Computed values

Crystal & Symmetry & System & Functional & Remark & Specific surface energy [J/m²] \\
\hline
(11$\bar{2}$0) rhombohedral Ag1 Br3 surface & R$\bar{3}$m, rhombohedral & 4.2 Å thick & HSE06 & - & 0.02 \\
(110) monoclinic Ga2 Ge1 Mg1 O6 surface & C2/c, monoclinic & 12.9 Å thick & PBEsol & - & 1.01 \\
(101) tetragonal Ni4 Rh1 surface & I4/m, tetragonal & 9.0 Å thick & PET-OMat-S (machine-learned potential) & - & 2.35 \\
ScPd2In2 & P-3m1 & (0001) surface, 10.9 Å film & PET-OMAD-S (machine-learned potential) & - & 1.09 \\
BaIn & Cmcm & (010) surface, 18.7 Å film & PBEsol & - & 0.40 \\
(010) orthorhombic Ba2 Ge1 Sn1 surface & Amm2, orthorhombic & 5.2 Å thick & r2SCAN & - & 0.60 \\
(001) cubic In1 Ir4 Se8 surface & F$\bar{4}$3m, cubic & 10.6 Å thick & PET-MAD-S 1.6 (machine-learned potential) & - & 0.44 \\
(11$\bar{2}$0) trigonal La1 Mn1 O6 Sb1 surface & P312, trigonal & 5.1 Å thick & vdW-DF-cx & doubtful: it includes the strain energy of another functional's geometry & 1.29 \\